With r²SCAN, we obtain for C4NbZr3 (R-3m) a computed band gap of 0.00 eV.
Calculations on the (11-20) surface of GeSnSSe (R3m) (6.0 Å film) with HSE06@PBE yield a computed band gap of 1.31 eV.